Calculated properties

formula	symmetry	case	functional	result
Al3As2Sb	Cmc2_1, #36	-	PET-MAD-S 1.6 (machine-learned potential)	bulk modulus 62 GPa
ordered Ge1.5Si1.5N4	C2, #5	neutral vacancy on the N sublattice (site 3 of 4), 28-atom supercell	GGA-PBE	total magnetic moment per cell 1 Bohr magnetons; largest local magnetic moment (spin contribution) 0.196 Bohr magnetons